First-principles data

[an optimally tuned hybrid (PBE-based)] dimagnesium silicide (Mg2Si) (Fm-3m, No. 225): theoretical Eg^dir − Eg (optimally tuned hybrid) = 1.90 eV, optimally tuned αSR = 15.7 %, spread Ω of the Wannier function used in the optimal tuning = 4.76 Å²
[DFT-r2SCAN] K4Nb15O24 (C2/m, No. 12): incompressibility = 171 GPa
[DFT-PBEsol] Sc2AsTe (P63/mmc): electron-phonon resistivity at room temperature along the direction of highest conductivity = 17.37 μΩ cm, electrical resistivity anisotropy ratio (max/min) = 8.56, ρph(77 K) from Ziman's resistivity formula = 3.13 μΩ cm, phonon-limited (1/ρ)(dρ/dT) at room temperature = 0.376 % per K, electron mean free time in the Drude model at room temperature = 17.9 fs, DFT-PBEsol intraband plasma frequency = 3.33 eV
[DFT-r2SCAN] CaNi2Al (P6_3/mmc, No. 194): incompressibility = 69 GPa
[linear response in r²SCAN] TmPdAl (Pnma, No. 62): dimensionless e-ph coupling constant = 0.32
[r²SCAN+rVV10] K2NaGaAs2 (Ibam): net spin moment = 0.00 μB/atom
[DFT-r2SCAN] LaSc4Ag5 (P4/mmm, No. 123): crystal density = 6.71 g cm⁻³, energy relative to competing phases = 10 meV per atom, atomization energy per atom = 3.69 eV per atom, density of states at the Fermi level = 0.71 per eV per atom
[DFT-r2SCAN] SrZn5 (P6/mmm): Drude plasma frequency calculated with r2SCAN = 6.05 eV, r2SCAN resistivity of a square wire of width 8 nm at room temperature = 18.6 μΩ cm, Ziman resistivity ρe-ph at T = 77 K (r²SCAN) = 2.89 μΩ cm, electron transport lifetime τtr at room temperature (Drude model, r2SCAN) = 8.8 fs, r2SCAN relative temperature coefficient of the electron-phonon resistivity, d(ln ρ)/dT, at room temperature = 0.349 % per K, resistivity anisotropy ρ_max/ρ_min (r2SCAN) = 1.62
[DFT-r2SCAN] Ta3C2 (R-3m, No. 166): incompressibility = 292 GPa
[DFT-r2SCAN] PmAl3 (P6_3/mmc, No. 194): E_f = -0.49 eV per atom
[the Bethe-Salpeter equation (on r²SCAN's bands)] cubic spinel zinc indate: Bethe-Salpeter binding energy Eb of the first singlet exciton = 0.173 eV, energy of the lowest singlet exciton relative to the lowest triplet = 10.2 meV, splitting between the lowest singlet and the first non-dark singlet = 152 meV
[DFT-r2SCAN] SrPt3O6 (Cmmm, No. 65), (021) surface: specific surface energy = 0.94 J m⁻²